Simulation summary

We ran r2SCAN + T-matrix and Boltzmann transport on Cl_{C} in diamond (C) (defect charge +1, carrier-phonon scattering not included) (remark: this method missed its lab check on dopants that give free carriers; rough, as it's largely extrapolated to long waves) and found that its phononic thermal conductivity at room temperature with 1 × 10²¹ defects per cubic centimetre is 156 W/(m·K).